Computed values

*CH2NH → *CH2N + *H over Ru(10-11) by optB88-vdW//rev-vdW-DF2 (remark: the same calculation in rev-vdW-DF2 missed its lab check) => transition-state energy relative to the adsorbed reactant 1.16 eV, saddle-point energy with respect to the gaseous reactant -1.14 eV
*MoO2Cl → *MoOCl + *O over Mo(321) by optB88-vdW//rev-vdW-DF2 (remark: the same calculation in rev-vdW-DF2 missed its lab check) => transition-state energy relative to the adsorbed reactant 0.46 eV